{"compound": "MnFe14Si", "space_group": "Pm-3m", "method": "r²SCAN", "bulk modulus [GPa]": 166}